Computed values

tetragonal MoN2V in P4/mmm, pressurized to 3 GPa | PBEsol (remark: doubtful) | magnetic moment 0.08 μB per atom
LiMnAu2 in Fm-3m, at 2 GPa | LAK | magnetic moment 1.09 μB per atom
trigonal FeNiO2 in P3m1, -3.6% (0001) biaxial strain, out-of-plane dimension fixed | PBE (remark: doubtful) | magnetic moment 1.30 μB per atom
tetragonal MnO4Ru2 in I4_1/amd | r2SCAN | magnetic moment 0.43 μB per atom
orthorhombic Fe2Mn2N in Cmmm | PBEsol (remark: doubtful) | magnetic moment 1.13 μB per atom
CaZrFe4 in F-43m | PBE | magnetic moment 0.92 μB per atom
monoclinic CoFe4Ni in Pm, applied [100]–[010] shear of +2.25% | PBE | magnetic moment 2.07 μB per atom
cubic Al3Co4Fe in Im-3m | PBE | magnetic moment 0.62 μB per atom
tetragonal CoMo2Ru in P4/mmm, cell parameters taken from Ta2RuCo | PBEsol (remark: doubtful) | magnetic moment 0.53 μB per atom
Gd3Ni3Sb4 in Fdd2 | PBE+U | magnetic moment 0.00 μB per atom
double perovskite Gd2O6TiZn | PBE+U | magnetic moment 1.40 μB per atom
tetragonal HfO6RuSr2 in I4/m | LAK | magnetic moment 0.20 μB per atom
hexagonal S8VW3 in P-6m2 | PBE+D3(BJ) | magnetic moment 0.07 μB per atom
TaVO4 in Cmmm | PBE | magnetic moment 0.33 μB per atom
trigonal S6SeSn2TaTeV in P3m1, +0.8% biaxial strain parallel to (0001) | vdW-DF-cx | magnetic moment 0.10 μB per atom
tetragonal FeMnNi3Pd3 in P-4m2, +1% biaxial strain parallel to (001) | PBEsol | magnetic moment 1.22 μB per atom
hexagonal CoZn in P-6m2, +2.25% biaxial strain parallel to (0001) | revPBE | magnetic moment 0.71 μB per atom
layered perovskite O4RuSr2, -0.8% biaxial strain parallel to (001) | PBE | magnetic moment 0.04 μB per atom
tetragonal AlFeNi3Pd3 in P-4m2 | optB86b-vdW | magnetic moment 0.62 μB per atom
cubic AuMn in Pm-3m | PBEsol (remark: not the ground state) | magnetic moment 2.02 μB per atom
tetragonal Mn2PdPt in P4mm | PBE (remark: not the ground state) | magnetic moment 1.56 μB per atom
monoclinic FeLi2MnO4 in P2 | LDA+U | magnetic moment 0.00 μB per atom
trigonal CaCrF6Na in P-31c | r2SCAN | magnetic moment 0.33 μB per atom
Cu2MgWO6 in R3 | PBEsol | magnetic moment 0.20 μB per atom